First-principles data

We ran hybrid DFT (HSE06) on ordered Zr$_2$Fe$_2$Al$_{0.5}$Ga$_{0.5}$ in No. 12 and found that its calculated energy gap is 0.0 eV. We ran r2SCAN+D3(BJ)-ATM on Zr$_4$Al$_7$B in No. 187 and found that its calculated energy gap is 0.0 eV. We ran DFT (PBEsol) on ZrPt$_2$O$_6$ in No. 162 and found that its calculated energy gap is 1.5 eV. We ran WC on ordered CsRb$_{0.5}$K$_{0.5}$ClF in No. 10 and found that its calculated energy gap is 4.8 eV. When Cu$_5$Au in No. 12 is calculated with hybrid DFT (HSE06), the calculated energy gap is 0.0 eV. We ran r2SCANh on LuN in F-43m and found that its calculated energy gap is 3.2 eV. Experimentally, LuN (rock-salt, Fm-3m) has a band gap of 1.55 eV. We ran N12-SX on PtZnC$_4$N$_4$ in No. 132 and found that its calculated energy gap is 5.3 eV. When RuPt2Al4 in R-3m (-2% uniaxial strain along [0001]) is calculated with PBEsol+DMFT, the calculated energy gap is 0.0 eV.